Simulation summary

We ran dielectric-dependent r2SCAN hybrid on r2SCAN geometries on Cr on Si's site at the C core of the 90° Shockley partial in CSi [No. 216] (Burgers vector 1/6⟨112⟩, line along ⟨110⟩, glide plane (111), core structure: glide set, with the double-period reconstruction, one defect per 12.3 Å of line) (remark: the same calculation in r2SCAN missed its lab check in Si) and found that its binding energy to the dislocation in charge state 0 (positive = attractive) is 0.70 eV.
When gaseous Mg(tBu)2⁺ (doublet, cation of: bis(tert-butyl)magnesium) is calculated with ωB97X-D3(BJ), the Hirshfeld charge q(Mg) is 0.69 e, the least positive Hirshfeld charge on one tert-butyl ligand is -0.01 e, the most positive Hirshfeld charge on one tert-butyl ligand is 0.33 e, the Hirshfeld spin on Mg is 0.00, the lowest Hirshfeld spin population on one tert-butyl ligand is 0.24 and the highest Hirshfeld spin population on one tert-butyl ligand is 0.76.
We ran PBE0-D3(BJ)//ωB97X-D3(BJ) on the gas-phase dissociative electron attachment e⁻ + FeCpMe(CO)2 → FeMe(CO)2⁻ + Cp (remark: not checked against measurements; the double hybrid and the other functionals disagree) and found that its 0 K thermochemical threshold energy is 1.71 eV.
We ran r2SCAN on HSE06 geometries on a pair made of a N atom occupying an O lattice site and an Y vacancy in cubic O₃Y₂ (charge 0, spin 1, on the Y site with 6 O at a mean 2.28 Å, about C1 symmetry, nucleus: Y with 5 O at 2.18 to 2.31 Å and 1 N at 2.75 Å, 2.75 Å from the atom with the most spin) (remark: the isotropic part lacks core polarization) and found that its ⁸⁹Y Fermi contact coupling a_iso is -5.24 MHz and its ⁸⁹Y uniaxial hyperfine constant (A∥ − a_iso)/2 is -1.14 MHz.
When gaseous Sc(SiMe3)Cl2 (name: dichloro(trimethylsilyl)scandium) is calculated with G0W0@ωB97X-D3(BJ)//ωB97X-D3(BJ) (remark: not checked against measurements), the negative of the energy of occupied level 7 relative to vacuum, counted from the highest, degenerate levels grouped is 13.7 eV, the negative of the energy of occupied level 8 relative to vacuum, counted from the highest, degenerate levels grouped is 14.4 eV, the negative of the energy of occupied level 9 relative to vacuum, counted from the highest, degenerate levels grouped is 15.4 eV, the negative of the energy of occupied level 10 relative to vacuum, counted from the highest, degenerate levels grouped is 22.0 eV, the negative of the energy of occupied level 11 relative to vacuum, counted from the highest, degenerate levels grouped is 22.8 eV and the negative of the energy of occupied level 12 relative to vacuum, counted from the highest, degenerate levels grouped is 24.1 eV.
When one HCl molecule in non-crystalline SiO₂ of normal mass density from a bond-switching simulation (at rest in the lowest-energy site of one cell, centered 3.18 Å from the nearest atom of the pristine glass, shortest contact H–O 1.93 Å) is calculated with r2SCAN+rVV10 (remark: the glass is a bond-switching model), the highest harmonic eigenfrequency of the guest with the glass immobilised is 2730 1/cm, the 2nd highest guest harmonic frequency in the frozen-host approximation is 440 1/cm, the 3rd highest harmonic frequency from the guest-only partial Hessian is 370 1/cm, the 4th highest guest harmonic frequency in the frozen-host approximation is 120 1/cm, the 5th highest guest harmonic frequency in the frozen-host approximation is 60 1/cm and the 6th highest guest harmonic frequency in the frozen-host approximation is 40 1/cm.
When interstitial Pt in beta-MoSi₂ [No. 180] is calculated with DD-RSH-CAM, the nearest-neighbour distance dNN of Pt (neighbour: Si), charge 0 is 2.17 angstrom.
When the band of the Si-H stretch of SiH bonded to three Si (3 modes per cell) beside the reacting site before the step SiHCl3(g) → SiHCl2* + Cl* (at two bonded surface atoms (bare Si and bare Si)) on otherwise H-passivated (110) surface of Si (1.3 nm² per periodic cell) is calculated with rev-vdW-DF2, the ⟨d⟩ of the stretching bonds is 1.507 angstrom.
We ran HSE06-D3(BJ)//r2SCAN+rVV10 on the ligand transfer F* + Al(C2H5)3 → C2H5* + AlF(C2H5)2, which hands C2H5 to a top Li atom (originally bonded to 5 F) on (100)-oriented LiF surface (1.18 nm² slab cell) (remark: not checked against measurements) and found that its adsorption energy before reaction (negative if bound) is -1.51 eV, its energy of the separated products relative to the separated reactants is 1.50 eV, its ΔE from separated reactants to adsorbed products, prior to desorption is 0.53 eV and its desorption energy of the product molecule is 0.97 eV.
When the reaction O-H* + O-Ti(OtBu)3* → (O)2Ti(OtBu)2* + tBuOH (later ligand exchange; following O-H* + Ti(OtBu)4 → O-Ti(OtBu)3* + tBuOH; the grafted Ti is bonded to one O and one OH of the surface) on hydroxylated anatase TiO₂(001), OH_t density = 4.7 nm⁻² (t = terminal) (in-plane supercell area 1.28 nm²) is calculated with ωB97M-V//r2SCAN+rVV10 (remark: r2SCAN+rVV10 missed its lab check on barriers), the activation energy Ea is 0.21 eV and the reverse barrier from the adsorbed products is 0.08 eV.
When interstitial O (Oᵢ) diffusion in N₅Ta₄ [No. 87] (rate-limiting saddle point for migration along [001], 1 N around O, N host atoms displaced from ideal positions) is calculated with r2SCAN (remark: rough, from a coarse k-mesh), the defect relaxation volume is 14.0 Å3.
When one Ar atom in MgSiO₃ (amorphous) (at rest in the lowest-energy site of one cell, centered 2.3 Å from the nearest atom of the pristine glass, shortest contact Ar–O 2.86 Å) is calculated with r2SCAN+rVV10 (remark: a learned potential made the glass; bonds of the glass change), the highest harmonic eigenfrequency of the guest with the glass immobilised is 150 1/cm, the 2nd highest guest harmonic frequency in the frozen-host approximation is 120 1/cm and the 3rd highest harmonic frequency from the guest-only partial Hessian is 60 1/cm.
When Cr migration by the vacancy mechanism in VN [P-6m2] (on V's site, paired with a vacancy of V, rich limits set by the pure elements or spontaneous vacancies, ignoring other compounds) is calculated with PBEsol on r2SCAN geometries (remark: the same calculation in r2SCAN missed its lab check; diffusion in real samples may be far faster), the Ea for diffusion, equilibrium cv, V-rich is 7.65 eV and the Ea for diffusion, equilibrium cv, N-rich is 4.89 eV.
We ran r2SCAN on an O atom (neighbours Zn at 1.96 Å (which has 4 O), In at 2.11 Å (5 O), In at 2.15 Å (4 O), In at 2.40 Å (5 O); 2.64 Å from the defect) at an O vacancy holding two H (charge 0; as two H on metals; the missing O was bonded to 3 In and 1 Zn; nearest metals In at 2.2 Å, Zn at 2.2 Å, In at 2.3 Å, In at 2.5 Å and Ga at 3.2 Å) in amorphous In-Ga-Zn oxide (In:Ga:Zn = 4:1:1) (remark: such values missed their lab check; a learned potential made the glass) and found that its ¹⁷O QCC (C_Q) is 2.57 MHz and its EFG tensor asymmetry is 0.60.
We ran r2SCAN+rVV10//rev-vdW-DF2 on adsorbed Ti(C₆H₆)₂ on Si/Ti-terminated Ti₅Si₃(0001) (remark: the same calculation in rev-vdW-DF2 missed its lab check on binding energies; run without spin, with rev-vdW-DF2's change with spin added) and found that its harmonic free energy of adsorption at 10 Pa and 200 °C is -1.27 eV, its harmonic free energy of adsorption at 10 Pa and 300 °C is -0.97 eV and its harmonic free energy of adsorption at 10 Pa and 400 °C is -0.67 eV.
We ran PBEsol ΔSCF on r2SCAN geometries on a pair made of an Y atom occupying a Hf lattice site and interstitial H in zircon-type HfO₄Si (charge 0, atom: Si with 4 O at 1.60 to 1.69 Å, 2.2 Å from the defect) (remark: such values missed their lab check; the frozen core may make Si's shifts 10 to 20% too large) and found that its Si 2p core-level binding energy shift from the defect-free crystal is 0.53 eV.
We ran PBEsol on B diffusion along the Σ7 (321)[-111] symmetric tilt grain boundary in bcc Mo (remark: the same calculation in r2SCAN missed its lab check) and found that its activation energy Q for diffusion parallel to [1̄11], incl. any defect formation is 0.78 eV, its activation energy Q for diffusion parallel to [14̄5], incl. any defect formation is 3.48 eV, its activation energy difference relative to bulk diffusion, along the easiest direction is -0.46 eV and its ΔQ + E_seg for the direction of lowest activation energy, with ΔQ = Qgb − Q_bulk is -3.31 eV.
When one hydrogen atom introduced into the amorphous Ti₄₇N₃₃O₂₀ structure (in one cell, at the highest saddle of the easiest endless path, with nearby atoms Ti 1.74, N 2.31, O 2.32 Å away, without zero-point energy) is calculated with r2SCAN (remark: not checked against measurements; for H in metallic glasses such barriers are mostly above the measured ones; a learned potential made the glass), the per-atom permeation barrier relative to gaseous H₂ is 1.01 eV and the activation energy for diffusion Qd is 1.67 eV.
When an O atom (neighbours Zn at 1.97 Å (which has 4 O), Zn at 2.04 Å (4 O), Zn at 2.11 Å (4 O), In at 2.11 Å (5 O)) in a-In-Zn-O (cation ratio In:Zn = 1:5) (quenched sample no. 2, free of defects, convolved with a 1 eV broadening function, energies calibrated on the observed peak of ZnO) is calculated with r2SCAN with half a core hole (remark: such values missed their lab check; a learned potential made the glass), the oxygen K-edge XAS onset (0.25 Mb cross-section threshold) is 531.74 eV, the spectral centroid Ec of the oxygen K-edge absorption in the range 528 to 548 eV is 538.58 eV, the location of the 1st of 3 maxima in the O K-edge absorption cross-section is 534.2 eV, the O K-edge photoabsorption peak location (no. 2 of 3) is 537.1 eV and the O K-edge photoabsorption peak location (no. 3 of 3) is 546.8 eV.
When a metal with a share of the trapped electrons at interstitial H (charge -1; with two electrons trapped on metals) in amorphous InGaZnO_x (In/Ga/Zn molar ratio 1/1/4) is calculated with HSE06 ΔSCF on r2SCAN geometries (remark: not checked against measurements; a learned potential made the glass; without the cell's charged background, about 0.2 eV higher per unit of positive charge; some sites may ionize in a larger cell; some sites aren't minima in HSE06; some sites include a lasting rearrangement of the glass; most sites are probably less stable than at charge +1), the ΔEB(In 3d) relative to the In average in the defect-free film (mean of 26 sites where the atom is In) is -0.50 eV, the lowest In 3d binding energy shift among 26 In sites with respect to the In average in the defect-free film is -0.96 eV, the Eb(In 3d, highest of 26 In sites) − Eb(In 3d, defect-free film mean) is 0.13 eV, the mean In 3d core-level binding-energy shift over the 12 sites bonded to 3 O (relative to the In mean in the defect-free film) is -0.37 eV, the mean In 3d core-level binding-energy shift over the 10 sites bonded to 4 O (relative to the In mean in the defect-free film) is -0.54 eV and the mean In 3d core-level binding-energy shift over the 3 sites bonded to 5 O (relative to the In mean in the defect-free film) is -0.77 eV.
When the reaction F* + H* → HF(g) (recombinative desorption) at facing atoms of two dimer rows (Ge-F and Sn-H) on otherwise H-covered Ge(001)-2×1 (2.56 nm² cell) is calculated with rev-vdW-DF2//r2SCAN+rVV10 (remark: r2SCAN+rVV10 missed its lab check on barriers; a state with two lone dangling bonds may have a lower, spin-polarized form), the activation energy Ea is 1.47 eV, the reverse barrier from the adsorbed products is 0.44 eV and the effective energy barrier including the desorption step (largest climb from any state to any later state) is 1.54 eV.
We ran ωB97M-V/SMD//B3LYP-D4 on the Ta-O bond cleavage of cluster TaO(OH)₂-OTaO(OH)₂ (modelling Ta₂O₅) by aqueous oxalic acid (with 3 extra explicit water molecules and 1 M etchant, route where the new group first attaches to the metal) (remark: this method missed its lab check; includes the metal's uptake of water; the metal may hold too few waters; forms with a further bridge, which can be much lower, were left out) and found that its electronic energy ΔE of the prereaction complex referenced to the free reactants is -154.7 kJ mol⁻¹, its ΔE‡_el (separated reactants → TS1, Ta-O bond formation) is -154.2 kJ mol⁻¹, its first-intermediate electronic energy (after the metal binds a new group other than water, before bond cleavage) referenced to the reactants at infinite separation is -194.5 kJ mol⁻¹, its relative electronic energy of TS2 (Ta–O bond forming, separated reactants = 0) is -162.0 kJ mol⁻¹, its electronic energy of the second intermediate (bond intact, new non-water ligand on the metal) relative to separated reactants is -226.5 kJ mol⁻¹ and its ΔE_elec of the third TS (2 H transfers) relative to the isolated reactants is -160.8 kJ mol⁻¹.
When Ag diffusion via vacancies in Nb [No. 229] (substituting for Nb, as a complex with a vacant Nb site) is calculated with optB86b-vdW on r2SCAN geometries (remark: not checked against measurements), the barrier to long-range 3D migration is 0.84 eV, the E_saddle,max (solute hops) − E_min (solute–vacancy pair) is 0.84 eV and the impurity–vacancy binding energy (positive if attractive) is 0.19 eV.
We ran DD-PBE0 on HSE06 geometries on a pair made of an Al atom occupying a Zr lattice site and a Ta atom occupying a Zr lattice site in baddeleyite (O₂Zr) (charge -1, spin 1/2, about C1 symmetry, nucleus: Zr with 7 O at 2.06 to 2.34 Å, 3.24 Å from the atom with the most spin) (remark: hardly checked against measurements for such a metal; the isotropic part is numerically unsure by about 3 MHz; the isotropic part lacks core polarization) and found that its ⁹¹Zr isotropic hyperfine coupling constant is 16.8 MHz.
When the dissociation of adsorbed Co(CO)₃(NO) into adsorbed Co(CO)₂(NO) and CO on Si-terminated CoSi₂(111) with 5.4 preadsorbed I atoms per nm² (slab cell with a surface area of 1.12 nm²) is calculated with harmonic transition-state theory on r2SCAN+rVV10//rev-vdW-DF2 (remark: the same calculation in rev-vdW-DF2 missed its lab check on clean surfaces' barriers; DFT didn't follow the whole path; may be too fast, as any rise to the separated fragments isn't counted), the lg(k_fwd/s⁻¹) at 200 °C is 3.8, the lg(k_fwd/s⁻¹) at 300 °C is 4.8, the lg(k_fwd/s⁻¹) at 400 °C is 5.6 and the log10 of the reactive sticking probability at 300 °C, assuming no blocking by the layer is -8.5.
When an O atom (neighbours In at 2.10 Å (which has 5 O), In at 2.14 Å (5 O), In at 2.19 Å (5 O), In at 2.21 Å (6 O); 3.18 Å from the defect) at an O vacancy holding one H (charge +1; as H on metal; the missing O was bonded to 2 In and 2 Zn; nearest metals Zn at 1.8 Å, Zn at 2.0 Å, In at 2.1 Å, In at 3.0 Å and In at 3.7 Å) in amorphous In-Zn oxide (In:Zn = 2:1) is calculated with HSE06 ΔSCF on r2SCAN geometries (remark: not checked against measurements; a learned potential made the glass; includes a lasting rearrangement of the glass; without the cell's charged background, about 0.2 eV higher per unit of positive charge), the O 1s BE shift vs. mean O BE of the defect-free film is 0.76 eV.
When a pair made of a Ca atom occupying an Al lattice site and an O vacancy in corundum (Al₂O₃) (charge +2, spin 1/2, about C1 symmetry, nucleus: Al with 6 O at 1.84 to 2.02 Å, 2.02 Å from the atom with the most spin) is calculated with r2SCAN on HSE06 geometries, the quadrupole coupling constant CQ(²⁷Al) is 2.71 MHz and the local spin population from Voronoi analysis is -0.005 electrons.
We ran ωB97M-V/C-PCM//B3LYP-D4 on HF-mediated Si–O bond scission in the SiO₂ model cluster Si(OH)₂F-OSiH₃ in water (6 added explicit waters, c(etchant) = 1 mol/L, along the associative path) (remark: this method missed its lab check; the change with temperature is unreliable) and found that its base-10 logarithm of the per-bond Eyring rate in s⁻¹ at 80 °C and an etchant concentration of 1 mol L⁻¹ is 4.4.
We ran r2SCAN+rVV10 on rescaled rev-vdW-DF2 geometries on an atomic F overlayer on the mixed Ni–Si-terminated (010) facet of NiSi (axes b < a < c, 10.4 F atoms/nm²) (remark: the same calculation in rev-vdW-DF2 missed its lab check on pure metals; metastable, as a structure with a displaced host atom lies lower) and found that its mean adsorption energy per adsorbed F atom with respect to gaseous HF minus 0.5 H₂, negative = exothermic is -1.39 eV.
When dissolved Na in NTa [No. 187] (element-rich limits at μi = μi(pure element) or where a vacancy formation energy reaches zero, other compounds neglected) is calculated with optB86b-vdW on r2SCAN geometries (remark: not checked against measurements; a structure wasn't relaxed in its final electronic state), the activation energy for interstitial diffusion at equilibrium under Ta-rich conditions, referenced to the most stable site is 9.92 eV and the activation energy for interstitial diffusion at equilibrium under N-rich conditions, referenced to the most stable site is 12.58 eV.
We ran HSE06 on As on Ga's site with added H near the interface of Al2O3 on cation-terminated In0.5Ga0.5As(001) (interface 1 (cation-terminated upper (001) face of In₀.₅Ga₀.₅As under Al₂O₃), 0.6 Å into In₀.₅Ga₀.₅As) (remark: one site in one model; the passivant doesn't stay bonded at the defect; includes a wider rearrangement of the stack; not checked against measurements) and found that its Eb,H (positive if bound) w.r.t. interstitial H 7.3 Å into In₀.₅Ga₀.₅As at EF = EV(In₀.₅Ga₀.₅As) is 0.56 eV, its H binding energy, interstitial reference 7.3 Å into the In₀.₅Ga₀.₅As (positive = bound), EF at the In₀.₅Ga₀.₅As midgap is 1.08 eV and its E_bind(H) w.r.t. H_i 7.3 Å into In₀.₅Ga₀.₅As, positive if bound, EF at CBM(In₀.₅Ga₀.₅As) is 1.33 eV.
When CH₃CCHCCH₂(a) → CH₃CCHCCH(a) + H(a) on the Al-terminated (101̄1) face of Ni₂Al₃ is calculated with harmonic transition-state theory on r2SCAN+rVV10//rev-vdW-DF2 (remark: the same calculation in rev-vdW-DF2 missed its lab check on barriers), the lg(k_fwd/s⁻¹) at 200 °C is 2.9, the lg(k_fwd/s⁻¹) at 300 °C is 4.7, the lg(k_fwd/s⁻¹) at 400 °C is 6.1 and the log10 of the site-normalized backward rate constant in s⁻¹ at unit coverages, 300 °C is 2.6.